Simulation summary

Sc2MgZrRh4 (space group R-3m, no. 166) was studied in r2SCAN meta-GGA, where its states at the Fermi level equals 0.26 per eV per atom.
Within r2SCAN meta-GGA, Au8InGa2 (space group C2/m, no. 12) is found to have a states at the Fermi level of 0.23 per eV per atom.
Rb2Pd2NpSe4 (space group C2/m, no. 12) was studied in r2SCAN+rVV10, where its states at the Fermi level equals 0.41 per eV per atom.
AgIn2Al (space group R3m) was studied in r2SCAN meta-GGA, where its states at the Fermi level equals 0.32 per eV per atom.
Y6Sb3PSe2 (space group C2/m, no. 12) was studied in r2SCAN+rVV10, where its states at the Fermi level equals 0.30 per eV per atom.
Ti4Nb4Al (space group Fmmm) was studied in r2SCAN meta-GGA, where its states at the Fermi level equals 1.00 per eV per atom.
Within r2SCAN+rVV10, Sr3Y3MgSe8 (space group R-3m, no. 166) is found to have a states at the Fermi level of 0.21 per eV per atom.
Y3FeGa3Sn2 (space group P-62m, no. 189) was studied in r2SCAN meta-GGA, where its states at the Fermi level equals 0.29 per eV per atom.
Within r2SCAN meta-GGA, Ti13Ge3 (space group Pmm2) is found to have a states at the Fermi level of 0.80 per eV per atom.
BaNi2Al5 (space group Immm, no. 71) was studied in r2SCAN meta-GGA, where its states at the Fermi level equals 0.31 per eV per atom.
Within r2SCAN meta-GGA, LaPt2Ga (space group P63/mmc, no. 194) is found to have a states at the Fermi level of 0.43 per eV per atom.
Within r2SCAN meta-GGA, Cr3Ga4 (space group C2/m, no. 12) is found to have a states at the Fermi level of 0.38 per eV per atom.
LaCu2AlSn (space group P4/nmm, no. 129) was studied in r2SCAN meta-GGA, where its states at the Fermi level equals 0.40 per eV per atom.
Within r2SCAN meta-GGA, Y2Ag3Au2 (space group Cmmm, no. 65) is found to have a states at the Fermi level of 0.41 per eV per atom.
Pd2PtAg2Au2 (space group C2/m, no. 12) was studied in r2SCAN meta-GGA, where its states at the Fermi level equals 0.44 per eV per atom.
Within r2SCAN meta-GGA, HfNbMn (space group I4mm, no. 107) is found to have a states at the Fermi level of 0.85 per eV per atom.